Computed values

r²SCAN molecular dynamics run on H-terminated Si(100)-(2×1) (one H per dimer atom), one impact of a neutral 50 eV Ar atom, normal incidence, b(H) = 0.35 Å and b(Si) = 0.28 Å, with H 1.4 Å above the top and Si at it, Ts = 0 K, depth counted from the highest atom of the host, positive below (remark: one trajectory, not a mean) finished: distance between the projectile and the closest atom at time 0.8 fs = 2.94 angstrom, distance between the projectile and the closest atom at time 5 fs = 2.31 angstrom, distance between the projectile and the closest atom at time 9.2 fs = 1.75 angstrom, distance between the projectile and the closest atom at time 13.5 fs = 1.47 angstrom, distance between the projectile and the closest atom at time 18 fs = 1.85 angstrom, distance between the projectile and the closest atom at time 23.1 fs = 1.43 angstrom